{"compound": "Ba₃SiI₂(010) slab", "space_group": "Fddd, #70", "system": "10.4 Å film", "method": "DFT-PBEsol", "surface energy [J/m2]": 0.29}
{"compound": "Zn₂SnO₄(110) slab", "space_group": "Cmmm, #65", "system": "9.6 Å film", "method": "DFT-PBEsol", "surface energy [J/m2]": 0.46}
{"compound": "SrAuP", "space_group": "Immm", "system": "(100) surface, 4.3 Å film", "method": "DFT-HSE06", "remark": "doubtful: it includes the strain energy of another functional's geometry", "surface energy [J/m2]": 0.80}
{"compound": "HfNbWC₃(112̄0) slab", "space_group": "P3m1, #156", "system": "6.3 Å film", "method": "r2SCAN+D3(BJ)", "surface energy [J/m2]": 3.50}
{"compound": "Rb₂TcBr₂I₄(001) slab", "space_group": "C2/m, #12", "system": "6.3 Å film", "method": "DFT-HSE06", "remark": "doubtful: it includes the strain energy of another functional's geometry", "surface energy [J/m2]": 0.05}
{"compound": "AlBN2", "space_group": "Pc", "system": "(010) surface, 11.3 Å film", "method": "r2SCAN+rVV10", "remark": "doubtful: it includes the strain energy of another functional's geometry", "surface energy [J/m2]": 2.66}
{"compound": "Ag₅Cu₃(112̄0) slab", "space_group": "R3m, #160", "system": "7.0 Å film", "method": "r2SCAN+SOC", "remark": "doubtful: it includes the strain energy of another functional's geometry", "surface energy [J/m2]": 1.11}
{"compound": "Co4Pt3Pd2Ni", "space_group": "P4/mmm", "system": "(110) surface, 5.6 Å film", "method": "DFT-HSE06", "remark": "doubtful: it includes the strain energy of another functional's geometry", "surface energy [J/m2]": 1.63}
{"compound": "Zr₂PtSi₂(100) slab", "space_group": "Immm, #71", "system": "5.7 Å film", "method": "r2SCAN+SOC", "remark": "doubtful: it includes the strain energy of another functional's geometry", "surface energy [J/m2]": 2.28}
{"compound": "ordered CoGa₀.₈Al₀.₂(110) slab", "space_group": "P4/mmm, #123", "system": "8.0 Å film", "method": "DFT-PBEsol", "surface energy [J/m2]": 1.87}
{"compound": "Ta6Ru5Rh", "space_group": "C2/m", "system": "(100) surface, 12.5 Å film", "method": "PET-OMAD-S (machine-learned potential)", "surface energy [J/m2]": 3.00}
{"compound": "ScNiAl₂(001) slab", "space_group": "Cmcm, #63", "system": "16.6 Å film", "method": "DFT-PBEsol", "surface energy [J/m2]": 2.12}
{"compound": "In₄P₂AsSb(112̄0) slab", "space_group": "P3m1, #156", "system": "8.6 Å film", "method": "DFT-r2SCAN", "surface energy [J/m2]": 0.45}
{"compound": "ZrCoSi₃(100) slab", "space_group": "Cmmm, #65", "system": "7.6 Å film", "method": "SevenNet-0 (machine-learned potential)", "surface energy [J/m2]": 1.46}
{"compound": "Cs2PoCl2Br4", "space_group": "I4/mmm", "system": "(101) surface, 12.5 Å film", "method": "DFT-r2SCAN", "surface energy [J/m2]": 0.07}
{"compound": "Ti₃Ta₂Ru₄Co(110) slab", "space_group": "P4mm, #99", "system": "4.3 Å film", "method": "PET-OMat-S (machine-learned potential)", "surface energy [J/m2]": 2.12}